* monoclinic zirconium dioxide, Ga–Al complex (Ga_Zr–Al_Zr), charge -1, spin 1/2, about C1 symmetry, nucleus: Zr with 7 O at 2.03 to 2.29 Å, 2.23 Å from the atom with the most spin: DD-PBE0 on HSE06 geometries (remark: this charge is never the stable one; the isotropic part lacks core polarization) axial ⁹¹Zr hyperfine coupling b (A∥ = a + 2b) -0.62 MHz
* HfZrO4 (space group Pc), Rh on Hf's site, polar orthorhombic phase, Hf and Zr in alternate (001) planes, charge +1, spin 1, about C1 symmetry, nucleus: Zr with 7 O at 2.03 to 2.33 Å, 3.4 Å from the atom with the most spin: r2SCAN on HSE06 geometries (remark: hardly checked against measurements for such a metal; the isotropic part lacks core polarization; in a test radical the isotropic part was over 25% off the all-electron value) axial ⁹¹Zr hyperfine coupling b (A∥ = a + 2b) -0.74 MHz